aluminum antimonide in F-43m, cubic, Al primary knock-on atom (PKA), PKA coordinated by 4 Sb, 144-atom supercell, 0 K, recoil about 3° off [110] and 38° from the direction to a bonded neighbor, impact parameter 0.2 Å with the Al atom 4.4 Å ahead, single trajectory, PKA energy 11.9 eV
functional: r2SCAN molecular dynamics
time of the highest potential energy: 167.4 fs
distance of the struck atom from its site (at the highest potential energy): 5.72 Å
closest Al-Al approach in the cell: 2.24 Å
closest Al-Sb approach in the cell: 2.01 Å
closest Sb-Sb approach in the cell: 2.65 Å